optB88-vdW//rev-vdW-DF2 predicts that the dissociation of adsorbed O₃ to adsorbed O₂ and O on Ir(111) with 1.9 preadsorbed acetylacetonate ligands per nm² (1.61 nm² cell, acac: acetylacetonate) (remark: the same calculation in rev-vdW-DF2 missed its lab check on clean surfaces' barriers; no saddle was found on the path) has a peak energy of the proposed reaction pathway with respect to the gaseous reactant of -2.98 eV.
PBEsol gives the solute Au on the (110) surface of molybdenum (Mo) (Im3̄m, No. 229) (unreconstructed, with the step along [1-11], on the vicinal (5 4 -1) surface with terraces 11.5 Å wide, one Au per 8.1 Å of step) (remark: the same calculation in r2SCAN+rVV10 missed its lab check) an energetic preference for the best step site over the best terrace site (positive for accumulation at steps) of 0.28 eV, a change in step energy per unit length on moving Au from the terrace to the step of -34 meV/Å, a log10 of the step-to-terrace site occupancy ratio (most stable site of each, dilute Boltzmann estimate at 25 °C) of 4.7, a log10 of the step-to-terrace site occupancy ratio (most stable site of each, dilute Boltzmann estimate at 200 °C) of 3.0 and a log10 of the step-to-terrace site occupancy ratio (most stable site of each, dilute Boltzmann estimate at 400 °C) of 2.1.
r2SCAN gives dissolved Mg in rhodium aluminide (RhAl) (Pm3̄m, No. 221) (rich limits set by the pure elements or spontaneous vacancies, ignoring other compounds) (remark: this method missed its lab check; this route is in doubt) a Rh-rich equilibrium activation enthalpy of diffusion via V_Rh, with its most stable site as the zero of energy of 9.61 eV and an activation energy for Rh-vacancy-mediated diffusion at equilibrium under Al-rich conditions, referenced to the most stable site of 4.26 eV.
r²SCAN+rVV10 predicts that planar-constrained hexagonal h-AlN with 4.17% of the cations replaced by Sr and 4.17% by Hf (stress-free, one quasi-random Al44Sr2Hf2N48 cell) has a mean Bader charge on Al atoms of 2.52 e, a mean Bader charge on Sr atoms of 1.35 e, a mean Bader charge on Hf atoms of 2.37 e and a mean Bader charge on N atoms of -2.46 e.
r²SCAN+rVV10 predicts that ZrO₂ (polar orthorhombic, No. 29) doped with Sr and Nb on 6.25% and 12.5% of the cation sites respectively (stress-free, one quasi-random Zr26Nb4Sr2O64 cell, lowest unconstrained path found for polarization reversal in 32 formula units) (remark: not checked against measurements) has a ferroelectric switching energy barrier of 12.2 meV per formula unit.
LAK on r²SCAN geometries gives an H atom (of a hydroxyl; nearest O at 0.968 and 2.10 Å; its O has Zn at 1.98 Å (which has 4 O), In at 2.17 Å (6 O)) at interstitial H (charge -1; as a hydroxyl; nearest metals Zn at 2.4 Å, In at 2.7 Å, In at 3.1 Å, Ga at 3.1 Å and Ga at 3.2 Å) in amorphous In-Ga-Zn-O (In:Ga:Zn = 4:1:1) (remark: such values missed their lab check, which had only other elements; a learned potential made the glass; it may ionize in a larger cell; metals trap two of the electrons, and in HSE06 such forms are almost never as stable as charge +1; includes a lasting rearrangement of the glass) a C_Q (e²qQ/h) of ²H of 0.299 MHz and an electric-field-gradient (EFG) asymmetry η of 0.05.
optB88-vdW//rev-vdW-DF2 predicts that adsorbed AlI₂ on Al-terminated Ni₂Al₃(101̄1) (remark: the same calculation in rev-vdW-DF2 missed its lab check; some starts fell apart, so it may be short-lived) has an E_form (ref. Al(s), HI(g), H₂(g)) of -3.76 eV.
r²SCAN+rVV10 predicts that a short-circuited Mo(110)/wurtzite Al₀.₆₇Sc₀.₃₃N(0001)/Mo(110) capacitor (8 cation planes thick, ordered alloy with zigzag chains of the rarer cation, bcc Mo strained to fit the film, single domain, with Mg in place of all the outermost cations at its top interface, polarized toward the top interface, at the interface that the polarization points away from) (remark: not checked against measurements; an interface reacted) has an interfacial N–Mo contact density (N in the film, Mo in the electrode) of 19.3 per nm², a shortest distance from a film nitrogen atom to an electrode molybdenum atom of 2.07 Å, an average N(film)–Mo(electrode) bond length of 2.33 Å, an interfacial Al–Mo contact density (Al in the film, Mo in the electrode) of 13.3 per nm², a shortest distance from a film aluminum atom to an electrode molybdenum atom of 2.66 Å and an average Al(film)–Mo(electrode) bond length of 2.92 Å.
BEEF-vdW on rescaled rev-vdW-DF2 geometries gives a layer of atomic fluorine on the (101̄0) surface of ruthenium (10.1 F atoms/nm²) (remark: the same calculation in rev-vdW-DF2 missed its lab check on pure metals) a layer adsorption energy per F atom, referenced to HF(g) minus ½ H₂(g), exothermic negative of -0.33 eV.
PBEsol on r²SCAN geometries gives dissolved Na in tantalum hemicarbide (Ta₂C) (P3̄m1, No. 164) (rich limits set by the pure elements or spontaneous vacancies, ignoring other compounds) (remark: the same calculation in r2SCAN missed its lab check) a Ta-rich equilibrium activation enthalpy of diffusion via V_Ta, with its most stable site as the zero of energy of 8.35 eV and an activation energy for Ta-vacancy-mediated diffusion at equilibrium under C-rich conditions, referenced to the most stable site of 7.35 eV.
HSE06 predicts that B incorporated on the Mg sublattice neighboring B incorporated on the Mg sublattice in rock-salt magnesium oxide (charge +1, spin 1/2, about C2 symmetry, nucleus: O with 1 B at 1.43 Å and 4 Mg at 2.01 to 2.41 Å, 1.43 Å from the atom with the most spin, mean of 2 alike) (remark: this charge is never the stable one) has a ¹⁷O hyperfine coupling (A_xx + A_yy + A_zz)/3 of -22.9 MHz, a uniaxial hyperfine constant b of the oxygen-17 nucleus (A∥ = a + 2b) of -11.7 MHz, an eQV_zz/h at the ¹⁷O nucleus of -4.69 MHz, an EFG asymmetry (V_xx − V_yy)/V_zz of 0.51, an atomic spin population (Voronoi partitioning) of 0.065 electrons and a spin-up minus spin-down s occupation in the atom's PAW sphere of 0.003 electrons.
r2SCAN predicts that one additional N atom incorporated in an amorphous Ru₇₂B₂₈ matrix (in one cell, at the highest saddle of the easiest endless path, with nearby atoms Ru 1.88, Ru 1.90, Ru 1.93, Ru 1.97, Ru 2.32 Å away) (remark: a learned potential made the glass) has a Bader charge on N of -0.97 e, an est. partial vol. of N of 9.5 Å3 and a largest shift in a host atom's position (one boron atom) of 0.77 Å.
PBEsol on r²SCAN geometries gives an extra Ge atom in amorphous Ta2O5 (mean over cells' lowest sites) (remark: not checked against measurements; a learned potential made the glass; a charge between them is left out, as it didn't stay on the guest) a (2+/4+) CTL above the VBM of 1.79 eV.
LAK on r²SCAN geometries predicts that an O atom (bonded to 1 In, 1 Ga and 2 Zn at 1.88 to 2.25 Å) in amorphous In-Ga-Zn-O (In:Ga:Zn = 2:1:2) (defect-free, quenched sample 6) (remark: such values missed their lab check; a learned potential made the glass) has a ¹⁷O quadrupole coupling C_Q (eQV_zz/h) of 3.02 MHz.
HSE06 on r²SCAN geometries predicts that a Ga atom (bonded to 4 O; 3.94 Å from the defect) at an O vacancy (charge 0; the missing O was bonded to 2 Ga and 1 Zn; nearest metals Zn at 1.3 Å, Ga at 1.6 Å, Ga at 2.8 Å, Ga at 3.2 Å and Ga at 3.5 Å) in non-crystalline Ga-Zn oxide of metal composition Ga:Zn = 2:1 (remark: such values missed their lab check; a learned potential made the glass; includes a lasting rearrangement of the glass) has a C_Q(⁷¹Ga) of -23.7 MHz.
LAK on r²SCAN geometries gives a Ga atom (with a share of the trapped electrons; neighbours O at 1.85, 1.87 and 1.92 Å; nearest metal In at 2.67 Å; 1.46 Å from the defect) at an O vacancy holding one H (charge -1; as H on metal; the missing O was bonded to 1 In, 1 Ga and 1 Zn; nearest metals Ga at 1.5 Å, In at 1.8 Å, Zn at 2.3 Å, In at 3.4 Å and Ga at 3.6 Å) in amorphous In-Ga-Zn oxide (In:Ga:Zn = 1:4:1) (remark: such values missed their lab check; a learned potential made the glass; metals trap two of the electrons, and in HSE06 such forms are almost never as stable as charge +1) a C_Q(⁷¹Ga) of 14.3 MHz and an electric-field-gradient (EFG) asymmetry η of 0.49.
r²SCAN molecular dynamics predicts that the recoil ejection of HfCl from the surface of reconstructed clean monoclinic HfO₂(001) in which each replaced O then gave way to 2 Cl, at 0.9 per nm² (kick along the outward normal to the group HfCl as a whole, which has 4 Hf-O bonds to the surface and whose Hf lies 1.77 Å below the highest atom, 1.06 nm² cell at 0 K) (remark: not checked against measurements; may be off, as the trajectory didn't conserve energy well) has an estimated outward kinetic energy E_k retained by HfClO₂ after ejection by a recoil of 20.65 eV of 0.01 eV.
RPBE on r²SCAN+rVV10 geometries gives a shorted capacitor of polar (Pca21) Hf0.5Zr0.5O2 (001) between Mo(110) electrodes (8 cation planes thick, ordered alloy, at +1% biaxial strain, bcc Mo strained to fit the film, abrupt single-domain model, polarization counted from cubic fluorite) (remark: the same calculation in HSE06 missed its lab check) a φ_Bn at the interface where P points from the film into the electrode of 1.16 eV.
ωB97M-V/C-PCM//B3LYP-D4 with no outer waters and a literature proton hydration energy gives the protolytic equilibrium [Mn(C₄H₄O₆)(H₂O)₃] ⇌ [Mn(C₄H₃O₆)(H₂O)₃]⁻ + H⁺ in aqueous medium (ligand, in any protonation state: L-tartrate) (remark: the same calculation in ωB97M-V/SMD missed its lab check) a pKa value at 25 °C of 13.0.
LAK on r²SCAN geometries predicts that an O atom (bonded to 3 In and 1 Ga at 1.92 to 2.63 Å) in amorphous In-Ga-Zn-O (In:Ga:Zn = 2:3:1) (defect-free, quenched sample 4) (remark: such values missed their lab check; a learned potential made the glass) has a ¹⁷O quadrupole coupling C_Q (eQV_zz/h) of 2.34 MHz.
PBEsol (partly with r²SCAN force constants) + T-matrix gives a substitutional Nb impurity in diamond cubic silicon (Fd3̄m, No. 227) (charge +1, Nb relaxed off the site) (remark: not checked against measurements; from a small supercell, whose images affect the defect strongly) a f_res,min from the phonon scattering phase shifts, sharp or broad resonance of 2.8 THz.
r²SCAN on r²SCAN+rVV10 geometries gives intact adsorbed WCl6 on pristine NiAl (110) facet (coverage 1.08 per nm²) (remark: partly dissociated, with a bond stretched by over 18%; may be in another magnetic state; at best metastable, as a reacted form is lower) an electron work function (EWF) with adsorbate of 5.59 eV.
RPBE//rev-vdW-DF2 predicts that PH₂ on the (001) face of Al/Cu-terminated η2-CuAl in the b < c < a setting (remark: the same calculation in rev-vdW-DF2 missed its lab check) has a formation energy w.r.t. PH₃(g) + H₂(g) of -0.86 eV.
BEEF-vdW on rev-vdW-DF2 geometries gives an ordered monolayer of the phosphonic acid C6H2F5O3P (R-PO(OH)2 → RPO3H* + ½ H2, R = pentafluorophenyl) on bare (110)-oriented tungsten surface (remark: not checked against measurements; a small difference, which magnifies errors) a ΔE per added molecule (2.83 → 3.54 molecules/nm², ΔE < 0 favorable) of -3.6 eV and a ΔE per added molecule (3.54 → 4.04 molecules/nm², ΔE < 0 favorable) of -2.2 eV.
ωB97M-V/SMD//B3LYP-D4 predicts that aqueous H₃PO₄ + YCl₂(H₂O)-OY(OH)₂(H₂O) (Y₂O₃ cluster model), fourth transition state of Y-O bond cleavage (3 further explicit waters, etchant at 1 mol/L, a path on which the metal first binds the new group; at this point: Y-O breaks) has a WBI(Y–O_leaving) of 0.09, an IAO partial charge of the central Y of 1.24 e and an IAO-derived partial atomic charge on the O being displaced of -0.67 e.
r2SCAN gives a-InGaZnO₄ (cooled at 270 K/ps) with interstitial F (at a site where it rests at charge -1 as a fluoride ion, with F bonded to Ga at 1.97 Å, In at 2.18 Å, Fermi level at the conduction band minimum, against ½F2) (remark: a learned potential made the glass; not checked against measurements; one site in one model) a ΔE_f (charge -1) of -3.33 eV.
HISS gives Sn on C's site next to interstitial H in C (Fd-3m) (net spin 1 μB at charge 0 and 0 μB at charge -1) (remark: the pair isn't bound at some charges; such values missed their lab check) a vertical optical emission energy, conduction band to defect, charge 0 before capture of 1.37 eV, an E_opt (vertical), electron photoionization to the conduction band from charge -1 of 2.06 eV, an E_em for hole capture at q = -1 (vertical, if radiative) of 3.96 eV and a vertical absorption energy for exciting a valence band electron to the defect at charge 0 of 4.65 eV.
HSE06 gives Pca2_1 Hf₀.₅Zr₀.₅O₂:(Gd,Ge) with 6.25% Gd and 3.12% Ge on the cation sublattice and 1.56% charge-compensating V_O on the O sublattice (stress-free, one quasi-random Zr15Hf14Gd2GeO63 cell, single domain, axis 1 the long one and 3 along the polarization as counted from fluorite) (remark: not checked against measurements) a C44 of 75 GPa, a C55 of 64 GPa and a C66 of 104 GPa.
PBEsol at r²SCAN's lattice gives Mg incorporated on the Ga sublattice in α-gallium nitride (charge -1, C3v symmetry, local vibrational mode: the highest of 2, 2-fold degenerate, in a phonon gap) (remark: its lab check passed, but had no case like this) a harmonic wavenumber ν̃ of 362 1/cm.
HSE06 predicts that an O vacancy near the interface of amorphous HfO2 on amorphous SiO2 (model 2) (1.0 Å into the amorphous HfO2 from interface 1) (remark: one site in one model; this method missed its lab check) has a (+1/0) charge transition level above the a-HfO₂ VBM of 3.87 eV.
ωB97M-V/SMD//B3LYP-D4 predicts that the intermediate in the aqueous oxidation of the Si-C bond of Si(OSiH3)2(OH)-CH3 (a cluster model of a low-k organosilicate) by H2O2 (3 further explicit waters, etchant at 1 mol/L, multistep oxidation; at this point: adduct) has a WBI(Si–C_leaving) of 0.76, an IAO partial charge of the central Si of 1.77 e and an IAO-derived partial atomic charge on the C being displaced of -0.91 e.
rev-vdW-DF2//r²SCAN+rVV10 gives the reaction AlCl3 → AlCl2* + Cl* (dissociative adsorption) on bare TiN(100) (1.16 nm² cell) (remark: r2SCAN+rVV10 missed its lab check on barriers) a ΔE‡ measured from the infinitely separated reactants of -1.48 eV and an energy barrier of the reverse step of 0.36 eV.